Calculated properties

compound	symmetry	case	theory	remark	result
amorphous Ru60Al15O25	-	melt-quenched, atoms at rest	r²SCAN + Kubo-Greenwood on PBEsol geometries	this method missed its lab check on glasses; its elements have begun to separate, so it may depend on the cell's size; a learned potential made the glass	residual resistivity 195 μΩ cm
tantalum carbide TaC	Fm-3m	fluorine atoms randomly occupying carbon lattice sites, 12.0 per 100 lattice sites, or 24% of the C sites, atoms at rest, averaged over directions	PBEsol + Kubo-Greenwood	the lattice partly rebuilt itself on relaxing	residual resistivity 150 μΩ cm; residual resistivity per defect concentration 12 μΩ cm per % of sites
non-crystalline W36Si54C10	-	melt-quenched, atoms at rest	r²SCAN + Kubo-Greenwood on PBEsol geometries	this method missed its lab check on glasses; glasses richer in Si come out far too low; a learned potential made the glass	residual resistivity 257 μΩ cm
titanium silicide TiSi2	Fddd	chromium atoms randomly occupying titanium lattice sites, 2.9 per 100 lattice sites, or 9% of the Ti sites, atoms at rest, averaged over directions	r²SCAN + Kubo-Greenwood on PBEsol geometries	-	residual resistivity 28.2 μΩ cm; residual resistivity per defect concentration 9.9 μΩ cm per % of sites
Ru	P63/mmc	randomly placed Mo atoms on Ru sites, 6.2 per 100 lattice sites, atoms at rest, averaged over directions	r²SCAN + Kubo-Greenwood on PBEsol geometries	-	residual resistivity 7.4 μΩ cm; residual resistivity per defect concentration 1.2 μΩ cm per % of sites
non-crystalline Ru65Mo35	-	melt-quenched, atoms at rest	r²SCAN + Kubo-Greenwood on PBEsol geometries	this method missed its lab check on glasses; a learned potential made the glass	residual resistivity 101 μΩ cm
RuAl intermetallic	Pm-3m	phosphorus atoms randomly occupying aluminum lattice sites, 11.8 per 100 lattice sites, or 24% of the Al sites, atoms at rest, averaged over directions	PBEsol + Kubo-Greenwood	-	residual resistivity 20.2 μΩ cm; residual resistivity per defect concentration 1.7 μΩ cm per % of sites
CoSi2	Fm-3m	randomly placed Ag atoms on Co sites, 12.1 per 100 lattice sites, or 36% of the Co sites, atoms at rest, averaged over directions	PBEsol + Kubo-Greenwood	-	residual resistivity 41.0 μΩ cm; residual resistivity per defect concentration 3.4 μΩ cm per % of sites
RhSi	Pnma	randomly placed Cl atoms on Si sites, 6.0 per 100 lattice sites, or 12% of the Si sites, atoms at rest, averaged over directions	LDA + Kubo-Greenwood on PBEsol geometries	the host has few or slow carriers, so it may be off severalfold; a cell changed shape, which a film might not allow	residual resistivity 255 μΩ cm; residual resistivity per defect concentration 42 μΩ cm per % of sites
non-crystalline CoSi	-	melt-quenched, begun with parallel moments, atoms at rest, two spin channels in parallel	PBEsol + Kubo-Greenwood	this method missed its lab check on glasses; spin mixing could raise it; the true value may be far higher, owing to localization; a learned potential made the glass	residual resistivity 282 μΩ cm
CuAl2	I4/mcm	randomly placed Pt atoms on Cu sites, 2.9 per 100 lattice sites, or 9% of the Cu sites, atoms at rest, averaged over directions	LDA + Kubo-Greenwood on PBEsol geometries	-	residual resistivity 5.4 μΩ cm; residual resistivity per defect concentration 1.9 μΩ cm per % of sites
amorphous Ru60Al15N25	-	melt-quenched, atoms at rest	r²SCAN + Kubo-Greenwood on PBEsol geometries	this method missed its lab check on glasses; its elements have begun to separate, so it may depend on the cell's size; a learned potential made the glass	residual resistivity 170 μΩ cm
non-crystalline Ru72Al18C10	-	melt-quenched, atoms at rest	r²SCAN + Kubo-Greenwood on PBEsol geometries	this method missed its lab check on glasses; some light atoms bonded to each other; a learned potential made the glass	residual resistivity 135 μΩ cm
calcium silicide CaSi2	R-3m	silicon atoms randomly occupying calcium lattice sites, 6.1 per 100 lattice sites, or 18% of the Ca sites, atoms at rest, averaged over directions	r²SCAN + Kubo-Greenwood on PBEsol geometries	the true value may be far higher, owing to localization; many defects may have changed form on relaxing; not fully relaxed	residual resistivity 311 μΩ cm; residual resistivity per defect concentration 51 μΩ cm per % of sites
Mo	Im-3m	iridium atoms randomly occupying molybdenum lattice sites, 12.0 per 100 lattice sites, atoms at rest, averaged over directions	LDA + Kubo-Greenwood on PBEsol geometries	-	residual resistivity 39.2 μΩ cm; residual resistivity per defect concentration 3.3 μΩ cm per % of sites
Ni3Al intermetallic	Pm-3m	aluminum atoms randomly occupying nickel lattice sites, 5.8 per 100 lattice sites, or 8% of the Ni sites, begun with parallel moments, atoms at rest, averaged over directions, two spin channels in parallel	r²SCAN + Kubo-Greenwood on PBEsol geometries	the extrapolation to zero broadening is over 20% unsure; spin mixing could raise it; spin-orbit coupling, which is left out, would probably raise it; any ferromagnetism of this host is weak, and may not be real; this functional tends to overestimate metals' moments	residual resistivity 47.0 μΩ cm; residual resistivity per defect concentration 8.1 μΩ cm per % of sites